Calculated properties

Crystal; System; Method; Remark; Distortion energy of the surface on adsorption [eV]; Distortion energy of the adsorbate, E_dist,ads [eV]; Interaction energy between the distorted adsorbate and distorted surface [eV]; non-local van der Waals contribution to the adsorption energy [eV]; ΔE_ZPE on adsorption [eV]; Harmonic wavenumber of the highest-frequency adsorbate mode [cm-1]
NF3 adsorbed on fluorinated bixbyite Y2O3(111), with 3.1 bridging F per nm²; coverage 0.52 per nm², intact; r²SCAN+rVV10; at best metastable, as a reacted form is lower in r2SCAN+rVV10; 0.01; 0.01; -0.49; -0.20; 0.03; 1056